formula, space group, case, method, remark, electronic DOS in a window of about ±0.4 eV centered on the Fermi energy [states/eV per atom]
RuRh2PtAl4, #99, -, r²SCAN, -, 0.253
lithium gallium telluride, #160, -, AM05, -, 0.096
WMoSi4, #65, -, r²SCAN, -, 0.094
ZrTi2N3, #164, "neutral N monovacancy (V_N) (next to 3 Ti and 3 Zr), calculated in a cell of 24 atoms", GGA-PBEsol, -, 0.407
Si5C, I-4m2, "As substituting for C, 1 in 5", r²SCAN, -, 0.119
silver, -, -, GGA-PBE, doubtful, 0.288
Hf2Ti3N5, #166, -, GGA-PBE, -, 0.391
RuSi2, #225, -, GGA-PBEsol, -, 0.633
TaNb3AsP3, #25, -, GGA-PBE, -, 0.258
HfWN2, #187, "neutral Hf on the W site (Hf_W), calculated in a cell of 36 atoms", r²SCAN, -, 0.143
indium, #217, -, GGA-PBE, doubtful, 0.462
NbWS3Se, Pmm2, "P substituting for S (site 2 of 3), 16.7% P", LDA, -, 0.503
Sn5Si9, #8, "Ga-for-Si substitution (Ga_Si) (site 4 of 9), 1 of 27 replaced", BLYP, -, 0.087
bct tin, #139, "substitutional Pb atom (Pb_Sn), 6.25% Pb substitution", vdW-DF-cx, doubtful, 0.501
GeSi4C, P3m1, "neutral Ge vacancy, 24-atom cell", GFN1-xTB (tight binding), -, 0.409
PtPBr, #156, "S-for-Br substitution (S_Br), 1 of 9 replaced", rev-vdW-DF2, -, 0.247